Task: estimate the PBEsol result for Ag-site Pt in IrAg₂Zn₈ (space group Immm, No. 71) (1 out of 8).
Answer: energy of substitution -1.4 eV

Task: estimate the PET-OMAD-S (machine-learned potential) result for Ga-site Sn (next to 12 Ga) in HfGa₇ (space group Fm3̄m, No. 225) (1 out of 28).
Answer: energy of substitution 0.5 eV

Task: estimate the MACE-MPA-0 (machine-learned potential) result for Hf substituting for Nb in 2H-NbSe2 (space group P63/mmc) (1 in 8) (remark: doubtful: it includes the strain energy of another functional's geometry).
Answer: energy of substitution -0.9 eV

Task: estimate the HSE06 result for C substituting for N (next to 2 Ge) in Y2ZnGeN4 (space group Pm) (1 in 16) (remark: doubtful: it includes the strain energy of another functional's geometry).
Answer: energy of substitution 2.6 eV